Simulation summary

r2SCAN+rVV10 with HSE06 band edges gives interstitial N in zinc-blende InP in F-43m a unpaired electrons (charge 0) of 1 and a unpaired electrons (charge -1) of 0.00.
DFT-r2SCAN gives a randomly substituted solid solution of Ba3Nb0.5As1.5O8 in R-3m a mixing energy of 2.2 meV/atom, an interaction parameter of 0.077 eV per shared site, a density of 5.51 g/cm³ and a volume above Vegard's law of -0.1 %.
DFT-HSE06 predicts that Cl on O's site in YScO3 in Ibca (site 16f at 0.12 0.11 0.16) has a zero phonon line (hole capture at charge 0) of 4.84 eV, a relaxation energy (hole capture at charge 0) of 1.10 eV, a mean phonon energy (hole capture at charge 0) of 57 meV, a lower bound on the Huang Rhys factor (hole capture at charge 0) of 19.4, a classical barrier to nonradiative capture (hole capture at charge 0) of 3.17 eV and an emission peak if radiative (hole capture at charge 0) of 3.74 eV.
r2SCAN with HSE06 band edges predicts that the point defect F_O in alpha-quartz germania has a transition level above valence band (+1/-1) of 4.07 eV and a transition level below conduction band (+1/-1) of 1.39 eV.
DFT-r2SCAN predicts that the (110) surface of orthorhombic Ti2Mg2BaO7 in Imm2 (outermost layer half a plane of O, subsurface Ba, from the bulk band edges) has an electron affinity of 1.37 eV.
r2SCAN with HSE06 band edges predicts that the point defect Li_Sr in tetragonal MoZnSr2O6 (remark: further charges may be stable) has a transition level above valence band (+1/-1) of 0.96 eV and a transition level below conduction band (+1/-1) of 2.68 eV.
RPA+ on HSE06's orbitals predicts that Cu migration by the interstitial mechanism in LiTaO3 (rhombohedral, charge +2, unpaired electrons: 1) (remark: this method missed its lab check) has a migration barrier (within the (0 0 1) plane) of 1.24 eV.
r2SCAN+rVV10 gives monoclinic InIBr4 in C2/c an energy above hull of 56 meV/atom, a cohesive energy of 2.31 eV/atom, a density of 3.93 g/cm³ and a formation energy with spin-orbit coupling of -0.639 eV/atom.
DFT-r2SCAN gives the (100) surface of tetragonal In4Au3La in P4/mmm (outermost layer half a plane of Au2In2, subsurface LaAuIn2) a work function of 4.20 eV.
DFT-r2SCAN gives the (111) surface of cubic PtFe3 in Fm-3m (outermost layer half a plane of Fe, subsurface Fe and Pt) an outer atoms move out from slab middle (Fe) of -0.30 Å.
r2SCAN with HSE06 band edges predicts that the point defect V_Sr in rock-salt strontium oxide in Fm-3m has a zero phonon line (electron capture at charge -1) of 3.45 eV, a relaxation energy (electron capture at charge -1) of 0.88 eV, a mean phonon energy (electron capture at charge -1) of 38 meV, a lower bound on the Huang Rhys factor (electron capture at charge -1) of 23.2, a classical barrier to nonradiative capture (electron capture at charge -1) of 1.87 eV and an emission peak if radiative (electron capture at charge -1) of 2.57 eV.
DFT-HSE06 predicts that Al on Hf's site in HfZrO4 in Pc (an ordered alloy) has a net spin moment (charge 0) of 1 μB and a net spin moment (charge -1) of 0 μB.
DFT-r2SCAN predicts that the (110) surface of titanite-type TaAlCaO5 (outermost layer O, subsurface Ca, from the bulk band edges) has an ionization potential of 6.93 eV.
r2SCAN+rVV10 on a learned potential's paths predicts that diffusion of interstitial In in cubic ordered InSb0.25As0.75 in P-43m (path: the easiest) has a migration barrier of 0.50 eV.
r2SCAN+U predicts that a random alloy of Ti3.5V0.5O7 in P1 has a volume of 10.7 Å³/atom.
r2SCAN+rVV10 with HSE06 band edges gives the point defect Ge_i in rhombohedral GST124 (GeSb2Te4) in R3m (remark: further charges may be stable) a transition level above valence band (+2/-2) of 0.30 eV and a transition level below conduction band (+2/-2) of 0.10 eV.
r2SCAN+U predicts that a neutral Mg vacancy in MgV2O4 in I41/a (Mg-rich) has a change of net moment of 0.0 μB.
PBE0 predicts that N on O's site next to a vacancy of O in α-Al2O3 in R-3c has a transition level above valence band (+4/+3) of 1.10 eV, a transition level above valence band (+3/+2) of 1.40 eV, a transition level above valence band (+2/+1) of 2.28 eV, a transition level above valence band (+1/0) of 4.47 eV and a transition level above valence band (0/-1) of 5.04 eV.
r2SCAN on a learned potential's paths gives O vacancy diffusion in tetragonal magnesium orthotitanate (ion charge: -2, path: the easiest that leads in all three directions) a migration barrier in all three directions of 1.14 eV.
DFT-r2SCAN predicts that the (100) surface of CoNi3Si4 in P21/m (ending in Si over 2 Ni) has a work function of 4.94 eV.
DFT-HSE06 gives diffusion of interstitial Ru in 3C-silicon carbide (q = +2) (remark: this method missed its lab check) a migration barrier (in all three dimensions) of 3.53 eV.
r2SCAN+rVV10 gives the (11-1) surface of monoclinic Au2MgF8 in C2/m (outermost layer F, subsurface F, Au (out of AuF), F (out of AuF), F and Mg) an outer atoms move out from slab middle (F) of -2.42 Å.
r2SCAN with HSE06 band edges predicts that Mo on Sr's site in scheelite-type SrMoO4 in I41/a (in the growth that favours it most) has a formation energy with Fermi level at valence band top (charge +3) of -4.93 eV, a formation energy with Fermi level at valence band top (charge +2) of -2.94 eV, a formation energy with Fermi level at valence band top (charge +1) of -0.44 eV, a formation energy with Fermi level at valence band top (charge -1) of 8.08 eV, a formation energy with Fermi level at valence band top (charge -2) of 13.03 eV and a formation energy with Fermi level at valence band top (charge -3) of 18.80 eV.
DFT-HSE06 predicts that the point defect Mg_In in orthorhombic AlGaInSb3 in Imm2 has a transition level above valence band (0/-1) of 0.02 eV and a transition level below conduction band (0/-1) of 0.93 eV.
r2SCAN+rVV10 gives the (110) surface of tetragonal ordered CuGa0.5Al0.5Te2 in I-4 (outermost layer CuGaTe2, subsurface CuAlTe2, from the bulk band edges) an ionization potential of 4.83 eV.
DFT-HSE06 gives the point defect Al_Si in tetragonal BeCu2SiSe4 in I-42m a transition level above valence band (0/-1) of 0.08 eV and a transition level below conduction band (0/-1) of 1.62 eV.
DFT-r2SCAN gives the interchange of one S atom and one Zn atom in trigonal zinc sulphide (ZnS) in P3m1 (charge: 0) (remark: ends as another defect, in which an exchanged atom lies far from the site that it was given) an energy to exchange two nearby atoms of 7.41 eV.
DFT-r2SCAN gives the (110) surface of cubic AlSc3O in Pm-3m (outermost layer half a plane of Sc, subsurface ScAlO) an outer atoms move out from slab middle (Sc) of -0.24 Å.
DFT-HSE06 gives Li on Mg's site in CaMg2Bi2 in P-3m1 a transition level above valence band (0/-1) of 0.01 eV and a transition level below conduction band (0/-1) of 1.10 eV.
DFT-r2SCAN predicts that the (110) surface of cubic Hf3N4 in I-43d (ending in half a plane of Hf over HfN) has a surface energy of 2.39 J/m2.
r2SCAN+rVV10 gives the (10-10) surface of hexagonal strontium oxychloride (Sr4OCl6) in P6_3mc (outermost layer Cl, subsurface 2 Cl) an empty surface states below conduction bottom of 0.11 eV and a tensile surface stress averaged over directions of 0.1 N/m.
DFT-HSE06 gives interstitial H in wurtzite BeTe in P63mc a transition level above valence band (+1/-1) of 0.67 eV and a transition level below conduction band (+1/-1) of 2.25 eV.